Calculated properties

SrMg₂PtIn (space group I4mm); PET-OMAD-S (machine-learned potential); elastic stiffness c44: 24.46 GPa; VRH Poisson's ratio: 0.336; vL (polycrystal): 3.404 km/s; speed of sound (shear waves, polycrystal): 1.692 km/s; Debye temperature from elastic constants: 195.4 K
tolbachite (CuCl₂), sheet, 1 layer; LDA; highest spin moment of any atom: 0.460 μ_B
ScFe₄Ga (space group F4̄3m), Nb-on-Sc substitution (NbSc), 1 in 4; HSE06 (remark: doubtful); total magnetic moment per cell: 40.58 μ_B
La2Pd3AuAs4 (space group P-4m2), neutral O interstitial, 30-atom cell; PBEsol; density of states N(E) averaged over approximately EF ± 0.4 eV: 0.343 states/eV per atom
HfRuNiZn (space group Pmmm), Ti-on-Hf substitution (TiHf), 25% Ti; WC; density of states N(E) averaged over approximately EF ± 0.4 eV: 0.290 states/eV per atom
CsLiCdSe₂ (space group I4̄m2); N12; Debye temperature from elastic constants: 181.3 K
Hg2SeTe (space group Pmn21), (110) surface, 12.0 Å film; PET-OMat-S (machine-learned potential); E_surf: 0.15 J/m^2
Ti3InAl4N8 (space group P3m1); r²SCAN; formation energy from the elements: -1.29 eV per atom
NbNiSi2 (space group P4/nmm); PBEsol; density of states N(E) averaged over approximately EF ± 0.2 eV: 0.705 states/eV per atom; DOS spin polarization near EF: 1.81 %; Voigt–Reuss–Hill shear modulus: 115.5 GPa; E_VRH: 286.8 GPa; elastic stiffness c11: 309.4 GPa; elastic stiffness c12: 134.8 GPa
BaZnAlSi2 (space group I-4m2), neutral Ba vacancy, 25-atom cell, from the pure elements; r²SCAN; E_f: 2.15 eV
SnGeO₄ (space group Cmmm), Ga-on-Ge substitution (GaGe), 1 in 8; PBEsol; substitution energy E_sub: 1.17 eV
Mn₃Ga, (10-10) film, about 9 Å thick, with Zn for the outermost Ga; PBEsol (remark: doubtful); magnetic moment per atom: 0.41 μB/atom